Crystal & Symmetry & Functional & Strongest infrared line [cm-1] & Strongest infrared line's intensity [km/mol] & Total infrared intensity [km/mol] & Highest polar longitudinal frequency [cm-1] \\
\hline
HgCd$_2$S$_3$ & Cmc2$_1$ & r2SCAN+rVV10 and r2SCAN & 209 & 596 & 1834 & 301 \\
KNaTiO$_3$ & C2/c & r2SCAN meta-GGA & 359 & 1157 & 3818 & 866 \\
Rb7Au5O2 & Immm & r2SCAN meta-GGA & 524 & 1065 & 2141 & 553 \\
Li4As2O7 & P-1 & r2SCAN meta-GGA & 409 & 934 & 6116 & 956 \\